Calculated properties

Calculations on Mg2AsO5 [Pnnm] (uniaxial strain ε = -3% along [010]) with DFT (PBEsol) yield a strain energy of 2.997 meV/atom and a uniaxial stress σ (positive in tension) of -2.134 GPa.

With EAM (force field), we obtain for the Co-Ag compound CoAg3 [Pmm2] (uniaxial strain ε = -3% along [100]) a strain energy of 6.611 meV/atom and a uniaxial stress σ (positive in tension) of -4.715 GPa.

Calculations on ordered PbSe0.6Te0.4 [C2/m] (+1% biaxial strain in (001), no Poisson relaxation) with DFT (PBEsol) yield a strain energy of 2.251 meV/atom and an average in-plane stress (σxx + σyy)/2 (tensile > 0) of 1.190 GPa.

Calculations on Nb4VN5 (niobium vanadium nitride) [I4/mmm] (+3% biaxial strain in (100), no Poisson relaxation) with MACE-MPA-0 (machine-learned potential) yield a strain energy of 30.79 meV/atom and an average in-plane stress (σxx + σyy)/2 (tensile > 0) of 14.25 GPa.

Calculations on Bi5SbSe2Te7 [P3m1] (+1% biaxial strain in the (0001) plane, other dimensions held) with rVV10 yield a strain energy of 1.905 meV/atom and an average in-plane stress (σxx + σyy)/2 (tensile > 0) of 0.871 GPa.

Calculations on Ba2YNbO6 (barium yttrium niobium oxide) [Fm-3m] (-0.75% (001) biaxial strain) with PET-MAD-S 1.6 (machine-learned potential) yield a strain energy of 1.753 meV/atom and an average in-plane stress (σxx + σyy)/2 (tensile > 0) of -2.494 GPa.

Calculations on 10H-ZnS (uniaxial strain ε = +4.5% along [0001]) with DFT (PBE) yield a strain energy of 14.09 meV/atom and a uniaxial stress σ (positive in tension) of 4.974 GPa.

Calculations on InGaAlP3 (indium gallium aluminum phosphide) [Imm2] (+3% biaxial strain in (001), no Poisson relaxation) with PET-OMAD-S (machine-learned potential) yield a strain energy of 19.36 meV/atom and an average in-plane stress (σxx + σyy)/2 (tensile > 0) of 4.433 GPa.

With PBE+D3, we obtain for ordered Zn0.5Hg0.5Se0.5Te0.5 [Pmm2] (+1% (100) biaxial strain) a strain energy of 1.252 meV/atom and an average in-plane stress (σxx + σyy)/2 (tensile > 0) of 0.825 GPa.

With SCAN, we obtain for alpha-CsPbBr3 (+2% biaxial strain in (111), no Poisson relaxation) (remark: doubtful) a strain energy of 4.012 meV/atom.

Calculations on ordered AlAs0.5P0.5 [R3m] (+0.5% (11-20) biaxial strain) with DFT (PBEsol) yield a strain energy of 0.509 meV/atom and an average in-plane stress (σxx + σyy)/2 (tensile > 0) of 0.798 GPa.

With PET-OMat-S (machine-learned potential), we obtain for CoPdSi2 (cobalt palladium silicide) [P21] (uniaxial strain ε = -3% along [010]) a strain energy of 4.900 meV/atom and a uniaxial stress σ (positive in tension) of -4.456 GPa.

With non-SCC DFTB (tight binding), we obtain for SiO2 [C2] (+1.5% biaxial strain in (001), no Poisson relaxation) a strain energy of 3.421 meV/atom and an average in-plane stress (σxx + σyy)/2 (tensile > 0) of 2.231 GPa.

With PET-OMat-S (machine-learned potential), we obtain for PdNi3Ge4 (palladium nickel germanide) [Pm] (-2.4% (010) biaxial strain) a strain energy of 4.776 meV/atom and an average in-plane stress (σxx + σyy)/2 (tensile > 0) of -2.172 GPa.

With DFT (PBE), we obtain for a free-standing 2D crystal of C (in-plane uniaxial ε = +1%, ⊥ shortest lattice translation, other dimensions kept constant) (remark: doubtful: the k-mesh, or the interpolation on it, may be too coarse) a strain energy of 1.864 meV/atom and a σ2D (uniaxial, tensile positive) of 3.042 N/m.

Calculations on BiSb3Te6 [R3m] (-3% (0001) biaxial strain) with DFT-LDA yield a strain energy of 13.94 meV/atom and an average in-plane stress (σxx + σyy)/2 (tensile > 0) of -2.385 GPa.

Calculations on a free-standing 2D crystal of WS2 (tungsten sulfide) (both in-plane lattice constants changed by +1.5%) with DFT-LDA yield a strain energy of 6.894 meV/atom and an average in-plane stress σ2D (+ tensile, − compressive) of 2.721 N/m.

With SevenNet-0 (machine-learned potential), we obtain for ZrTa2C3 (zirconium tantalum carbide) [P21/m] (uniaxial strain ε = +0.5% along [001]) a strain energy of 0.235 meV/atom and a uniaxial stress σ (positive in tension) of 1.276 GPa.

With PET-OMat-S (machine-learned potential), we obtain for ordered ZnGe0.5Si0.5N2 [Pc] (+1% biaxial strain in (100), no Poisson relaxation) a strain energy of 3.016 meV/atom and an average in-plane stress (σxx + σyy)/2 (tensile > 0) of 4.188 GPa.

With EAM (force field), we obtain for the Ni-Cu compound NiCu3 [C2/m] (+2.25% (001) biaxial strain) a strain energy of 6.192 meV/atom and an average in-plane stress (σxx + σyy)/2 (tensile > 0) of 3.565 GPa.

Calculations on willemite-II Si3N4 (+1.2% (111) biaxial strain) with GFN1-xTB (tight binding) yield a strain energy of 4.011 meV/atom and an average in-plane stress (σxx + σyy)/2 (tensile > 0) of 5.088 GPa.

With GFN1-xTB (tight binding), we obtain for ordered Sn0.5Ge0.5 [I-4m2] (uniaxial strain ε = +2% along [110]) a strain energy of 2.865 meV/atom and a uniaxial stress σ (positive in tension) of 2.171 GPa.

With DFT (PBEsol), we obtain for 2H-CuAlO2 (-1.2% (0001) biaxial strain) a strain energy of 3.470 meV/atom and an average in-plane stress (σxx + σyy)/2 (tensile > 0) of -4.408 GPa.

Calculations on SnSi3C2Ge2 [Cm] (+1% biaxial strain in the (010) plane, other dimensions held) with PET-OMAD-S (machine-learned potential) yield a strain energy of 2.092 meV/atom and an average in-plane stress (σxx + σyy)/2 (tensile > 0) of 2.052 GPa.

Calculations on Ti4Fe2O (titanium iron oxide) [C2/m] (+1.5% biaxial strain in (001), no Poisson relaxation) with PET-OMAD-S (machine-learned potential) yield a strain energy of 6.721 meV/atom and an average in-plane stress (σxx + σyy)/2 (tensile > 0) of 5.404 GPa.

Calculations on rock-salt AgCl (uniaxially strained by +1.6% along [001], zero transverse strain) with GFN1-xTB (tight binding) yield a strain energy of 1.715 meV/atom and a uniaxial stress σ (positive in tension) of 1.525 GPa.

With DFT (PBEsol), we obtain for LaTeCl [P4/nmm] (uniaxially strained by -3.6% along [110], zero transverse strain) a strain energy of 15.20 meV/atom and a uniaxial stress σ (positive in tension) of -5.136 GPa.

Calculations on the Ir-Pt compound IrPt [R-3m] (+3% (10-10) biaxial strain) with MACE-MPA-0 (machine-learned potential) yield a strain energy of 37.30 meV/atom and an average in-plane stress (σxx + σyy)/2 (tensile > 0) of 12.51 GPa.

Calculations on Pb4SnSe5 [I4/mmm] (-2% biaxial strain in the (001) plane) with PET-OMAD-S (machine-learned potential) yield a strain energy of 9.931 meV/atom and an average in-plane stress (σxx + σyy)/2 (tensile > 0) of -3.010 GPa.

Calculations on NiAs-type MoN [P63/mmc] (+1.6% biaxial strain in the (11-20) plane) with SevenNet-l3i5 (machine-learned potential) yield a strain energy of 9.599 meV/atom and an average in-plane stress (σxx + σyy)/2 (tensile > 0) of 9.433 GPa.

With PET-OMAD-S (machine-learned potential), we obtain for CaHfO2F2 [R3m] (uniaxial strain ε = -0.8% along [11-20]) a strain energy of 0.366 meV/atom and a uniaxial stress σ (positive in tension) of -1.220 GPa.

With MACE-MPA-0 (machine-learned potential), we obtain for Ti3Nb2N5 (titanium niobium nitride) [R-3m] (strained +3.6% in shear between [11-20] and [0001]) a strain energy of 8.022 meV/atom and a tangential stress of 7.109 GPa.